Simulation summary

formula & method & Ni-N bond length within the adsorbate [Å] & N-O bond length within the adsorbate [Å] \\
\hline
NiCp(NO) adsorbed on Si-terminated NiSi2(111) & rev-vdW-DF2 & 1.87 & 1.50 \\